| crystal | symmetry | case | method | remark | eigenvalue of A(²⁹Si) closest to zero [MHz] | intermediate-magnitude principal value of the ²⁹Si hyperfine tensor [MHz] | largest-magnitude principal value of the ²⁹Si hyperfine tensor [MHz] |
|---|---|---|---|---|---|---|---|
| zinc blende GeSi | - | tantalum-for-silicon substitution, an ordered alloy, charge 0, spin 1/2, about D2d symmetry, nucleus: Si with 4 Ge at 2.39 to 2.40 Å, 7.87 Å from the atom with the most spin, mean of 8 alike | HSE06 | the isotropic part lacks core polarization | -1.30 | -1.50 | -1.64 |
| Si-I | - | rhenium at an interstitial site, charge 0, spin 1/2, about D2 symmetry, nucleus: Si with 4 Si at 2.35 to 2.36 Å, 4.5 Å from the atom with the most spin, mean of 4 alike, the higher in axial coupling's size of 2 such | HSE06 | the isotropic part lacks core polarization | -22.9 | -23.5 | -25.3 |
| 4H-CSi | - | niobium-for-silicon substitution, 4H polytype, charge 0, spin 1/2, on the quasi-cubic site of Si, about C1 symmetry, nucleus: Si with 4 C at 1.85 to 1.89 Å, 3.16 Å from the atom with the most spin | HSE06 | not fully relaxed; the isotropic part lacks core polarization | -45.3 | -45.7 | -52.6 |
| β-N4Si3 | - | palladium-for-silicon substitution, charge +1, spin 1/2, about Cs symmetry, nucleus: Si with 4 N at 1.71 to 1.75 Å, 3.13 Å from the atom with the most spin | HSE06 | the isotropic part lacks core polarization | -3.77 | -3.97 | -8.09 |
| α-quartz O2Si | - | cadmium-for-silicon substitution, charge +1, spin 3/2, about C1 symmetry, nucleus: Si with 4 O at 1.59 to 1.66 Å, 3.78 Å from the atom with the most spin | HSE06 | a lower, rearranged state exists; the isotropic part lacks core polarization | 10.8 | 12.0 | 12.3 |
| hafnon (HfO4Si) | - | manganese-for-hafnium substitution, charge +1, spin 2, about Cs symmetry, nucleus: Si with 4 O at 1.57 to 1.66 Å, 3.52 Å from the atom with the most spin | HSE06 | the ground state is unsure; the isotropic part lacks core polarization | 6.86 | 7.41 | 7.79 |
| sinoite (N2OSi2) | - | complex of a boron-for-silicon substitution and an aluminum-for-silicon substitution, charge 0, spin 1, about C1 symmetry, nucleus: Si with 1 O at 1.60 Å and 3 N at 1.70 to 1.81 Å, 4.29 Å from the atom with the most spin | HSE06 | the isotropic part lacks core polarization | 13.3 | 13.6 | 14.2 |
| HfZrO4 (hafnium zirconium oxide) | Pc | complex of a silicon-for-hafnium substitution and a carbon-for-oxygen substitution, polar orthorhombic phase, Hf and Zr in alternate (001) planes, charge +1, spin 1/2, on the O site with 2 Hf and 1 Zr at a mean 2.11 Å, about C1 symmetry, nucleus: Si with 3 O at 1.65 to 1.70 Å and 1 C at 1.85 Å, part of the defect, 1.85 Å from the atom with the most spin | HSE06 | the isotropic part lacks core polarization | 39.4 | 47.4 | 49.2 |
| h-BN | - | complex of a silicon-for-boron substitution and an oxygen-for-nitrogen substitution, at the measured lattice, charge -1, spin 1/2, about C1 symmetry, nucleus: Si with 2 N at 1.76 to 1.78 Å, part of the defect and with the most spin | HSE06 | this charge is never the stable one; the isotropic part lacks core polarization | -143 | -152 | -352 |
| Ge-I | - | complex of substitutional silicon and substitutional nitrogen, at the measured lattice, charge 0, spin 1/2, about Cs symmetry, nucleus: Si with 1 N at 1.80 Å and 3 Ge at 2.42 to 2.50 Å, part of the defect, 3.8 Å from the atom with the most spin | HSE06 | the isotropic part lacks core polarization | 0.42 | 2.74 | 3.12 |